Computed values

formula & case & theory & remark & NQCC C_Q for Ga-71 [MHz] & EFG asymmetry parameter η \\
\hline
amorphous InGaZnO4 & Ga atom (with a share of the trapped electrons; neighbours O at 1.86, 1.89 and 1.91 Å; nearest metal Ga at 2.71 Å; 1.53 Å from the defect) at an O vacancy (charge 0; the missing O was bonded to 1 In, 2 Ga and 1 Zn; nearest metals Ga at 1.5 Å, Ga at 1.7 Å, Zn at 2.2 Å, In at 2.4 Å and Ga at 3.5 Å) & HSE06 on r²SCAN geometries & such values missed their lab check; a learned potential made the glass & -8.3 & 0.77 \\